DFT results

Within DFT-r2SCAN, interstitial Ni in cubic BAs in F-43m (neutral) is found to have a Ni-B bond length (4 nearest B atoms) of 2.12 Å and a Ni-As bond length (6 nearest As atoms) of 2.46 Å.